Crystal; Space group; Functional; Result
monoclinic P2O3; P21; r2SCAN+rVV10; "single-crystal elastic constant C44 15.1 GPa; single-crystal elastic constant C55 12.6 GPa; single-crystal elastic constant C66 39.5 GPa; single-crystal elastic constant C15 -1.9 GPa; single-crystal elastic constant C25 5.2 GPa; single-crystal elastic constant C35 -1.6 GPa"
hexagonal Ca3PtIn3Sn2; P-62m; DFT-r2SCAN; "single-crystal elastic constant C11 103 GPa; single-crystal elastic constant C12 32.9 GPa; single-crystal elastic constant C13 38.5 GPa; single-crystal elastic constant C33 96.6 GPa; single-crystal elastic constant C44 46.2 GPa"
hexagonal BaTiO3; P63/mmc; DFT-r2SCAN; "single-crystal elastic constant C11 279 GPa; single-crystal elastic constant C12 93.6 GPa; single-crystal elastic constant C13 83.6 GPa; single-crystal elastic constant C33 321 GPa; single-crystal elastic constant C44 68.0 GPa"
monoclinic BaSr2RuO6; P21/c; DFT-r2SCAN; "single-crystal elastic constant C11 149 GPa; single-crystal elastic constant C12 88.9 GPa; single-crystal elastic constant C13 74.9 GPa; single-crystal elastic constant C22 163 GPa; single-crystal elastic constant C23 48.8 GPa; single-crystal elastic constant C33 138 GPa"
orthorhombic Y3Sc3In2; Pmmm; DFT-r2SCAN; "single-crystal elastic constant C11 90.2 GPa; single-crystal elastic constant C12 28.8 GPa; single-crystal elastic constant C13 35.7 GPa; single-crystal elastic constant C22 97.5 GPa; single-crystal elastic constant C23 41.5 GPa; single-crystal elastic constant C33 97.8 GPa"
trigonal Pd2Pt3Zn4; P-3m1; DFT-r2SCAN; "single-crystal elastic constant C11 283 GPa; single-crystal elastic constant C12 157 GPa; single-crystal elastic constant C13 123 GPa; single-crystal elastic constant C33 279 GPa; single-crystal elastic constant C44 50.0 GPa; single-crystal elastic constant C14 34.7 GPa"
C2H6MnO6S; Fddd; r2SCAN+U+rVV10; "single-crystal elastic constant C44 23.3 GPa; single-crystal elastic constant C55 16.5 GPa; single-crystal elastic constant C66 15.4 GPa"
monoclinic Sc4SnAsTe2; P2/m; DFT-r2SCAN; single-crystal elastic constant C46 15.7 GPa
triclinic C36H34CoN2O6; P-1; r2SCAN+rVV10; "single-crystal elastic constant C44 9.4 GPa; single-crystal elastic constant C55 8.0 GPa; single-crystal elastic constant C66 10.8 GPa; single-crystal elastic constant C14 -0.2 GPa; single-crystal elastic constant C15 -0.5 GPa; single-crystal elastic constant C16 2.2 GPa"
monoclinic Na3BP2; P21/c; DFT-r2SCAN; "single-crystal elastic constant C44 9.5 GPa; single-crystal elastic constant C55 8.9 GPa; single-crystal elastic constant C66 16.7 GPa; single-crystal elastic constant C15 1.0 GPa; single-crystal elastic constant C25 2.9 GPa; single-crystal elastic constant C35 -3.0 GPa"
monoclinic LaMg9Ag3; C2/m; DFT-r2SCAN; "single-crystal elastic constant C11 105 GPa; single-crystal elastic constant C12 24.2 GPa; single-crystal elastic constant C13 27.1 GPa; single-crystal elastic constant C22 82.3 GPa; single-crystal elastic constant C23 42.3 GPa; single-crystal elastic constant C33 84.6 GPa"
cubic Rh6Al2B; Fm-3m; DFT-r2SCAN; "single-crystal elastic constant C11 341 GPa; single-crystal elastic constant C12 184 GPa; single-crystal elastic constant C44 122 GPa"